{"compound": "Sr2PAt", "space_group": "R-3m", "method": "r2SCAN with spin–orbit coupling", "VB spin splitting [meV]": 0.00, "VB spin-splitting coefficient α [eV Å]": 0.00, "spin-splitting energy ΔE (CB) [meV]": 0.00, "spin-splitting parameter α of the conduction band [eV Å]": 0.00}
{"compound": "C31H32BrN3O3", "space_group": "P1", "method": "r2SCAN with spin–orbit coupling", "VB spin splitting [meV]": 1, "spin-splitting energy ΔE (CB) [meV]": 0.00}
{"compound": "Ce2NaRb3Se6", "space_group": "C2/m", "method": "r2SCAN with spin–orbit coupling", "VB spin splitting [meV]": 0.00, "VB spin-splitting coefficient α [eV Å]": 0.00, "spin-splitting energy ΔE (CB) [meV]": 0.00, "spin-splitting parameter α of the conduction band [eV Å]": 0.00}
{"compound": "C16H18", "space_group": "C2/c", "method": "r2SCAN with spin–orbit coupling", "VB spin splitting [meV]": 0.00, "VB spin-splitting coefficient α [eV Å]": 0.00, "spin-splitting energy ΔE (CB) [meV]": 0.00, "spin-splitting parameter α of the conduction band [eV Å]": 0.00}
{"compound": "C44H30N4", "space_group": "P-1", "method": "r2SCAN with spin–orbit coupling", "VB spin splitting [meV]": 0.00, "VB spin-splitting coefficient α [eV Å]": 0.00, "spin-splitting energy ΔE (CB) [meV]": 0.00, "spin-splitting parameter α of the conduction band [eV Å]": 0.00}
{"compound": "Be2AcNaH8", "space_group": "P-3", "method": "r2SCAN with spin–orbit coupling", "VB spin splitting [meV]": 0.00, "VB spin-splitting coefficient α [eV Å]": 0.00, "spin-splitting energy ΔE (CB) [meV]": 0.00, "spin-splitting parameter α of the conduction band [eV Å]": 0.00}
{"compound": "N2S3O2", "space_group": "C2/c", "method": "r2SCAN with spin–orbit coupling", "VB spin splitting [meV]": 0.00, "VB spin-splitting coefficient α [eV Å]": 0.00, "spin-splitting energy ΔE (CB) [meV]": 0.00, "spin-splitting parameter α of the conduction band [eV Å]": 0.00}
{"compound": "Sc2YN3", "space_group": "P-3m1", "method": "r2SCAN with spin–orbit coupling", "VB spin splitting [meV]": 0.00, "VB spin-splitting coefficient α [eV Å]": 0.00, "spin-splitting energy ΔE (CB) [meV]": 0.00, "spin-splitting parameter α of the conduction band [eV Å]": 0.00}
{"compound": "C12H16N2O4", "space_group": "P21/c", "method": "r2SCAN with spin–orbit coupling", "VB spin splitting [meV]": 0.00, "VB spin-splitting coefficient α [eV Å]": 0.00, "spin-splitting energy ΔE (CB) [meV]": 0.00, "spin-splitting parameter α of the conduction band [eV Å]": 0.00}
{"compound": "PbFCl-type CaHCl", "space_group": "P4/nmm", "method": "r2SCAN with spin–orbit coupling", "VB spin splitting [meV]": 0.00, "VB spin-splitting coefficient α [eV Å]": 0.00, "spin-splitting energy ΔE (CB) [meV]": 0.00, "spin-splitting parameter α of the conduction band [eV Å]": 0.00}
{"compound": "ordered KBr0.75Cl0.25", "space_group": "Cmmm", "method": "r2SCAN with spin–orbit coupling", "VB spin splitting [meV]": 0.00, "VB spin-splitting coefficient α [eV Å]": 0.00, "spin-splitting energy ΔE (CB) [meV]": 0.00, "spin-splitting parameter α of the conduction band [eV Å]": 0.00}
{"compound": "C6H8Li2O4", "space_group": "P-1", "method": "r2SCAN with spin–orbit coupling", "VB spin splitting [meV]": 0.00, "VB spin-splitting coefficient α [eV Å]": 0.00, "spin-splitting energy ΔE (CB) [meV]": 0.00, "spin-splitting parameter α of the conduction band [eV Å]": 0.00}
{"compound": "Tl2HgSe2O6", "space_group": "R-3m", "method": "r2SCAN with spin–orbit coupling", "VB spin splitting [meV]": 0.00, "VB spin-splitting coefficient α [eV Å]": 0.00, "spin-splitting energy ΔE (CB) [meV]": 0.00, "spin-splitting parameter α of the conduction band [eV Å]": 0.00}
{"compound": "Sr2InSbO6", "space_group": "P21/c", "method": "r2SCAN with spin–orbit coupling", "VB spin splitting [meV]": 0.00, "VB spin-splitting coefficient α [eV Å]": 0.00, "spin-splitting energy ΔE (CB) [meV]": 0.00, "spin-splitting parameter α of the conduction band [eV Å]": 0.00}
{"compound": "Ge3As4", "space_group": "P-43m", "method": "r2SCAN with spin–orbit coupling", "VB spin splitting [meV]": 13, "spin-splitting energy ΔE (CB) [meV]": 0.00}
{"compound": "AgCsB2Br8", "space_group": "P-3", "method": "r2SCAN with spin–orbit coupling", "VB spin splitting [meV]": 0.00, "VB spin-splitting coefficient α [eV Å]": 0.00, "spin-splitting energy ΔE (CB) [meV]": 0.00, "spin-splitting parameter α of the conduction band [eV Å]": 0.00}